Formula, Case, Method, Remark, log10 of the unblocked reaction probability per gas-surface encounter at 300 °C (no blocking by the layer)
reaction Ru(CH2CHCHCH2)(PhEt)* → Ru(PhEt)* + CH2CHCHCH2* on Ru(0001) precovered with 7.5 O per nm², "1.59 nm² cell, PhEt: ethylbenzene", harmonic transition-state theory on r2SCAN+rVV10//rev-vdW-DF2, "the same calculation in rev-vdW-DF2 missed its lab check on clean surfaces' barriers; the barrier may be far too high, as the path may not begin at the reactant's lowest pose; DFT didn't follow the whole path; the saddle is mainly another motion than the bond's breaking; may be too fast, as any rise to the separated fragments isn't counted", -0.6
reaction Ir(EtCp)(chd)* → Ir(chd)* + (EtCp)* on Ir(111) precovered with 7.4 O per nm², "1.61 nm² cell, chd: 1,3-cyclohexadiene", harmonic transition-state theory on RPBE//rev-vdW-DF2, "any barrier to entering the layer is left out; only an estimate, as no saddle converged; may be too fast, as any rise to the separated fragments isn't counted", -23.7